1. Ca2Ga2As (space group P-3m1): r²SCAN net magnetization 0.00 μB/atom
2. ZnPdMgLi (space group F-43m, cubic): GGA-PBEsol atomic volume 14.8 Å³/atom
3. CuAlSi2As4 (space group Pc): r²SCAN net magnetization 0.00 μB/atom
4. TlCaSbTe3 (space group C2/m): rev-vdW-DF2 atomic volume 33.2 Å³/atom
5. ScCuPbS3 (space group P21/m, monoclinic): r²SCAN theoretical density 5.48 g/cm3, decomposition energy ΔE_d (compound minus competing phases) 12 meV per atom, cohesive energy per atom 4.47 eV/atom
6. GaZn3Lu (space group I4mm, tetragonal): r²SCAN theoretical density 8.52 g/cm3, decomposition energy ΔE_d (compound minus competing phases) 27 meV per atom, cohesive energy per atom 2.69 eV/atom, D(E_F) 0.31 per eV per atom
7. SmOI (space group R-3m, rhombohedral): HSE (remark: 4f levels left out) calculated bandgap energy 3.11 eV
8. RhLiS2 (space group P-3m1, trigonal), temperature: 300, bands: hse06, carriers: holes, doping: 19: r2SCAN's bands fitted to HSE06's (with spin-orbit coupling) band gap used in the calculation (HSE06 with spin-orbit coupling) 1.94 eV